1. W2NbCrN4 (P3m1), point defect S_N (site 6 of 8), doped with 4.17% sulfur: rev-vdW-DF2 near-Fermi-level density of states (DOS, window half-width ≈ 0.4 eV) 0.461 states/eV per atom